Calculated properties

calcite-type InBO3 by r2SCAN meta-GGA → magnitude of e²qQ/h at the B site 2.71 MHz, highest NQR transition frequency for B 1.36 MHz, EFG tensor eigenvalue V_zz for O -8.30 ×10²¹ V/m², (V_xx − V_yy)/V_zz at the O site 0.26, magnitude of e²qQ/h at the O site 5.14 MHz, highest NQR transition frequency for O 1.52 MHz
NiInNbSe3 (space group P21/m) by r2SCAN meta-GGA → magnitude of e²qQ/h at the In site 92.8 MHz, highest NQR transition frequency for In 14.3 MHz, EFG tensor eigenvalue V_zz for Nb -5.11 ×10²¹ V/m², (V_xx − V_yy)/V_zz at the Nb site 0.58, magnitude of e²qQ/h at the Nb site 39.5 MHz, highest NQR transition frequency for Nb 6.40 MHz
LaCoSn2Bi (space group P4/mmm) by r2SCAN+rVV10 → magnitude of e²qQ/h at the Bi site 438 MHz, highest NQR transition frequency for Bi 73.0 MHz
Ga2GeO4 (space group Ama2) by r2SCAN meta-GGA → magnitude of e²qQ/h at the Ge site 86.3 MHz, highest NQR transition frequency for Ge 14.3 MHz
SrNiAsH (space group P4/nmm) by r2SCAN meta-GGA → magnitude of e²qQ/h at the Ni site 4.48 MHz, highest NQR transition frequency for Ni 2.24 MHz, EFG tensor eigenvalue V_zz for As 2.45 ×10²¹ V/m², (V_xx − V_yy)/V_zz at the As site 0.00, magnitude of e²qQ/h at the As site 18.4 MHz, highest NQR transition frequency for As 9.20 MHz
RbH2PO3Se (space group Cm) by r2SCAN meta-GGA → magnitude of e²qQ/h at the H site 0.170 MHz, highest NQR transition frequency for H 0.132 MHz, EFG tensor eigenvalue V_zz for P -3.93 ×10²¹ V/m², (V_xx − V_yy)/V_zz at the P site 0.47, EFG tensor eigenvalue V_zz for Se 46.0 ×10²¹ V/m², (V_xx − V_yy)/V_zz at the Se site 0.02
C14H20Br2O2 (space group P21/c) by r2SCAN+rVV10 → magnitude of e²qQ/h at the Br site 571 MHz, highest NQR transition frequency for Br 286 MHz
La2CrB10 (space group Pbam) by r2SCAN meta-GGA → magnitude of e²qQ/h at the Cr site 14.9 MHz, highest NQR transition frequency for Cr 7.48 MHz
Co2Zn2B (space group P4/mbm) by r2SCAN meta-GGA → magnitude of e²qQ/h at the Zn site 20.5 MHz, highest NQR transition frequency for Zn 5.61 MHz, EFG tensor eigenvalue V_zz for B 2.25 ×10²¹ V/m², (V_xx − V_yy)/V_zz at the B site 0.00, magnitude of e²qQ/h at the B site 2.21 MHz, highest NQR transition frequency for B 1.10 MHz
KZnScTe3 (space group Cmcm) by r2SCAN+rVV10 → magnitude of e²qQ/h at the Zn site 5.65 MHz, highest NQR transition frequency for Zn 1.51 MHz, EFG tensor eigenvalue V_zz for Sc 2.10 ×10²¹ V/m², (V_xx − V_yy)/V_zz at the Sc site 0.26, magnitude of e²qQ/h at the Sc site 11.2 MHz, highest NQR transition frequency for Sc 2.38 MHz
MgCrB4 (space group P6/mmm) by r2SCAN meta-GGA → magnitude of e²qQ/h at the Cr site 7.37 MHz, highest NQR transition frequency for Cr 3.76 MHz, EFG tensor eigenvalue V_zz for B 0.96 ×10²¹ V/m², (V_xx − V_yy)/V_zz at the B site 0.13, magnitude of e²qQ/h at the B site 0.940 MHz, highest NQR transition frequency for B 0.472 MHz
ZnSb (space group P21/c) by r2SCAN+rVV10 → magnitude of e²qQ/h at the Sb site 371 MHz, highest NQR transition frequency for Sb 105 MHz
CaBiIn2O6 (space group R3) by r2SCAN meta-GGA → magnitude of e²qQ/h at the Bi site 33.6 MHz, highest NQR transition frequency for Bi 5.59 MHz
Ti6ZnBi (space group Pm-3) by r2SCAN meta-GGA → magnitude of e²qQ/h at the Zn site 1.21 MHz, highest NQR transition frequency for Zn 0.363 MHz
Sc8Co2Bi (space group C2/m) by r2SCAN meta-GGA → magnitude of e²qQ/h at the Bi site 247 MHz, highest NQR transition frequency for Bi 41.0 MHz
MgNi2In (space group P4/mmm) by r2SCAN meta-GGA → magnitude of e²qQ/h at the Ni site 1.78 MHz, highest NQR transition frequency for Ni 0.979 MHz, EFG tensor eigenvalue V_zz for In 4.26 ×10²¹ V/m², (V_xx − V_yy)/V_zz at the In site 0.00, magnitude of e²qQ/h at the In site 79.6 MHz, highest NQR transition frequency for In 13.3 MHz
IrCuB (space group Fdd2) by r2SCAN meta-GGA → magnitude of e²qQ/h at the B site 1.19 MHz, highest NQR transition frequency for B 0.644 MHz
Ni2TaAl (space group P63/mmc) by r2SCAN meta-GGA → magnitude of e²qQ/h at the Ta site 2075 MHz, highest NQR transition frequency for Ta 445 MHz, EFG tensor eigenvalue V_zz for Al 4.21 ×10²¹ V/m², (V_xx − V_yy)/V_zz at the Al site 0.00, magnitude of e²qQ/h at the Al site 14.9 MHz, highest NQR transition frequency for Al 4.48 MHz
Ti2Ni3Zn2 (space group R-3m) by r2SCAN meta-GGA → magnitude of e²qQ/h at the Zn site 11.8 MHz, highest NQR transition frequency for Zn 3.53 MHz
HfZrTiNi2Pd2As4 (space group Pm) by r2SCAN meta-GGA → magnitude of e²qQ/h at the Zr site 22.7 MHz, highest NQR transition frequency for Zr 6.40 MHz, EFG tensor eigenvalue V_zz for Ti -2.36 ×10²¹ V/m², (V_xx − V_yy)/V_zz at the Ti site 0.58, magnitude of e²qQ/h at the Ti site 14.1 MHz, highest NQR transition frequency for Ti 2.91 MHz
ScTi6Sn4 (space group R-3m) by r2SCAN meta-GGA → magnitude of e²qQ/h at the Ti site 21.4 MHz, highest NQR transition frequency for Ti 4.59 MHz
KRuF6 (space group R-3m) by r2SCAN meta-GGA → magnitude of e²qQ/h at the Ru site 7.50 MHz, highest NQR transition frequency for Ru 2.25 MHz, EFG tensor eigenvalue V_zz for F 13.7 ×10²¹ V/m², (V_xx − V_yy)/V_zz at the F site 0.10
Na4LiVI8 (space group Cmmm) by r2SCAN+U+rVV10 → magnitude of e²qQ/h at the Li site 0.060 MHz, highest NQR transition frequency for Li 0.031 MHz, EFG tensor eigenvalue V_zz for V -8.26 ×10²¹ V/m², (V_xx − V_yy)/V_zz at the V site 0.02, magnitude of e²qQ/h at the V site 10.4 MHz, highest NQR transition frequency for V 2.23 MHz
Ba3Ga2Al3 (space group P63/mmc) by r2SCAN meta-GGA → magnitude of e²qQ/h at the Al site 3.16 MHz, highest NQR transition frequency for Al 0.936 MHz
BaAuBi (space group I41md) by r2SCAN+rVV10 → magnitude of e²qQ/h at the Bi site 589 MHz, highest NQR transition frequency for Bi 97.9 MHz
RbGeBr2Cl (space group P4/mmm) by r2SCAN+rVV10 → magnitude of e²qQ/h at the Ge site 5.41 MHz, highest NQR transition frequency for Ge 0.902 MHz, EFG tensor eigenvalue V_zz for Br 28.4 ×10²¹ V/m², (V_xx − V_yy)/V_zz at the Br site 0.04, magnitude of e²qQ/h at the Br site 212 MHz, highest NQR transition frequency for Br 106 MHz
SrPdAgSi2 (space group I-4m2) by r2SCAN meta-GGA → magnitude of e²qQ/h at the Pd site 31.5 MHz, highest NQR transition frequency for Pd 9.46 MHz, EFG tensor eigenvalue V_zz for Ag 2.50 ×10²¹ V/m², (V_xx − V_yy)/V_zz at the Ag site 0.00, EFG tensor eigenvalue V_zz for Si 0.96 ×10²¹ V/m², (V_xx − V_yy)/V_zz at the Si site 0.13
BaCo(SeO3)2 (space group C2/c) by r2SCAN+U → magnitude of e²qQ/h at the Co site 58.1 MHz, highest NQR transition frequency for Co 11.3 MHz, EFG tensor eigenvalue V_zz for Se -32.7 ×10²¹ V/m², (V_xx − V_yy)/V_zz at the Se site 0.11
Na5SrTaP4 (space group Cc) by r2SCAN meta-GGA → magnitude of e²qQ/h at the Ta site 379 MHz, highest NQR transition frequency for Ta 80.2 MHz
LiGdSe2 (space group R-3m) by r2SCAN meta-GGA → magnitude of e²qQ/h at the Gd site 46.2 MHz, highest NQR transition frequency for Gd 23.1 MHz, EFG tensor eigenvalue V_zz for Se -0.43 ×10²¹ V/m², (V_xx − V_yy)/V_zz at the Se site 0.03
Ba3Sr3Sb2As4 (space group P-62m) by r2SCAN+rVV10 → magnitude of e²qQ/h at the Sr site 11.4 MHz, highest NQR transition frequency for Sr 1.87 MHz, EFG tensor eigenvalue V_zz for Sb 45.3 ×10²¹ V/m², (V_xx − V_yy)/V_zz at the Sb site 0.00, magnitude of e²qQ/h at the Sb site 595 MHz, highest NQR transition frequency for Sb 178 MHz
Ba3ZnPtO6 (space group R-3c) by r2SCAN meta-GGA → magnitude of e²qQ/h at the Zn site 12.0 MHz, highest NQR transition frequency for Zn 3.59 MHz, EFG tensor eigenvalue V_zz for O 10.4 ×10²¹ V/m², (V_xx − V_yy)/V_zz at the O site 0.46, magnitude of e²qQ/h at the O site 6.44 MHz, highest NQR transition frequency for O 1.86 MHz